Calculated properties

[DFT (r2SCAN)] Sr2SF2 (I4/mmm) (remark: doubtful): mh* (harmonic average over directions) = 1.105 mₑ
[DFT (PBEsol)] Y2SSeH2 (P-3m1): mh* (harmonic average over directions) = 0.204 mₑ, modulus of rigidity (Hill average) = 72.89 GPa, VRH-averaged elastic modulus E = 173.6 GPa, elastic stiffness coefficient c11 = 194.7 GPa, elastic stiffness coefficient c12 = 50.18 GPa
[TM] NaBaAgSnSe4 (I-4): mh* (harmonic average over directions) = 0.899 mₑ
[SOGGA] Ge3Si11 (I-4m2): mh* (harmonic average over directions) = 0.194 mₑ
[DFT (r2SCAN)] RbLiZnTe2 (P3m1): mh* (harmonic average over directions) = 0.483 mₑ
[DFT (PBEsol)] strontium zinc oxide (R-3m) (remark: doubtful): mh* (harmonic average over directions) = 1.159 mₑ
[BEEF-vdW] ordered Ga0.8Al0.2P0.8As0.2 (Imm2): mh* (harmonic average over directions) = 0.221 mₑ
[DFT-LDA] Al4PAs2Sb (R3m): mh* (harmonic average over directions) = 0.264 mₑ
[SG4] lithium phosphate (P-3m1) (remark: doubtful): mh* (harmonic average over directions) = 3.253 mₑ
[TASK] Hg2Zn4SeTe5 (P3m1): mh* (harmonic average over directions) = 0.226 mₑ
[DFT (PBEsol)] CsYCdBr6 (P312) (remark: doubtful): mh* (harmonic average over directions) = 3.666 mₑ
[DFT (PBEsol)] Sc3Tl2InSe6 (C2/m) (remark: doubtful: the gap is so narrow that the bands may be inverted): mh* (harmonic average over directions) = 0.208 mₑ
[optB88-vdW] Ca5MgTe6 (P31m): mh* (harmonic average over directions) = 0.347 mₑ
[GAM] Al5As2Sb3 (Imm2): mh* (harmonic average over directions) = 0.308 mₑ
[DFT-LDA] Rb2LaBiTeS3 (Pm) (remark: doubtful): mh* (harmonic average over directions) = 1.103 mₑ
[DFT (r2SCAN)] ordered ZnGe0.5Si0.5Sb0.5As1.5 (P1): mh* (harmonic average over directions) = 0.128 mₑ, largest normal-mode wavenumber at the simulation cell's Brillouin-zone center = 376.1 1/cm, mixing enthalpy with respect to I-4 Zn2GeSiAs4 and I-4 Zn2GeSiSb4 = 19.12 meV per atom
[r²SCAN+D3(BJ)-ATM] NaBaCaAgBr6 (R3) (remark: doubtful): mh* (harmonic average over directions) = 2.784 mₑ
[optB88-vdW] Zr2Sn3S10 (P-3m1): mh* (harmonic average over directions) = 0.967 mₑ
[DFT-LDA] NaAlSnTeSe3 (P1): mh* (harmonic average over directions) = 1.261 mₑ, mixing enthalpy with respect to I-4 NaAlSnSe4 and I-4 NaAlSnTe4 = 2.070 meV per atom
[DFT (r2SCAN)] ordered Hg0.4Cd0.6S0.4Te0.6 (Imm2) (remark: doubtful: the gap is so narrow that the bands may be inverted): mh* (harmonic average over directions) = 0.090 mₑ
[hybrid DFT (HSE06)] Al2B3N4P (Imm2) (remark: doubtful): mh* (harmonic average over directions) = 0.425 mₑ
[DFT (PBEsol)] YLuO2H2 (P-4m2): mh* (harmonic average over directions) = 1.558 mₑ, modulus of rigidity (Hill average) = 80.50 GPa, VRH-averaged elastic modulus E = 202.4 GPa, elastic stiffness coefficient c11 = 244.2 GPa, elastic stiffness coefficient c12 = 91.01 GPa
[DFT (r2SCAN)] Cs2ScInTe4 (C2): mh* (harmonic average over directions) = 1.149 mₑ
[vdW-DF2] BaSiTeO6 (P-6c2) (remark: doubtful): mh* (harmonic average over directions) = 2.248 mₑ
[r²SCAN+SOC] TlRhF6 (R-3) (remark: doubtful): mh* (harmonic average over directions) = 7.476 mₑ
[DFT-LDA] Al3SbAs2 (I-4m2): mh* (harmonic average over directions) = 0.213 mₑ
[DFT (PBEsol)] CaZn5S4Se2 (P3m1): mh* (harmonic average over directions) = 0.502 mₑ
[DFT (r2SCAN)] HfSi2GeO8 (Cmm2): mh* (harmonic average over directions) = 1.743 mₑ
[DFT (PBEsol)] NbIrPb (F-43m) (remark: doubtful): mh* (harmonic average over directions) = 0.701 mₑ
[DFT (r2SCAN)] ordered LiTa0.5Nb0.5Se3 (R3): mh* (harmonic average over directions) = 2.526 mₑ, largest normal-mode wavenumber at the simulation cell's Brillouin-zone center = 303.4 1/cm, mixing enthalpy with respect to R3c LiTaSe3 and R3c LiNbSe3 = -0.370 meV per atom
[DFT (r2SCAN)] In3Ga2Sb3Te3 (Pmm2): mh* (harmonic average over directions) = 0.331 mₑ, largest normal-mode wavenumber at the simulation cell's Brillouin-zone center = 213.4 1/cm, mixing enthalpy with respect to Pmm2 Ga5Sb3Te3 and Pmm2 In5Sb3Te3 = 3.770 meV per atom
[DFT (r2SCAN)] ordered Rb0.5K0.5Sr0.25Ca0.75Sb (Fmm2) (remark: doubtful: two programs disagree under PBEsol): mh* (harmonic average over directions) = 2.492 mₑ